Computed values

PET-OMat-S (machine-learned potential) gives ordered Ta₀.₅Nb₀.₅N (space group No. 156) a C11 of 208.5 GPa, a C12 of 198.1 GPa, a C13 of 198.3 GPa, a C33 of 426.5 GPa and a C44 of -66.58 GPa. DFT-PBEsol predicts that CuAlO2 (space group R3m) (remark: doubtful: the cell is unstable against strain in DFT) has a C11 of 130.0 GPa, a C12 of 131.8 GPa, a C13 of 85.16 GPa, a C33 of 146.8 GPa and a C44 of -40.94 GPa. PET-OMat-S (machine-learned potential) predicts that intermetallic AuIn₄ (space group No. 139) (remark: doubtful: it relaxed to a cell whose proportions differ from the given one's by over 8%) has a C11 of 42.54 GPa, a C12 of 31.52 GPa, a C13 of 36.02 GPa, a C33 of 57.36 GPa and a C44 of -4.23 GPa. DFT-PBEsol gives NiCd4 (space group I4/mmm) (remark: doubtful: the cell is unstable against strain in DFT) a C11 of 66.71 GPa, a C12 of 57.76 GPa, a C13 of 45.35 GPa, a C33 of 111.2 GPa and a C44 of -18.18 GPa.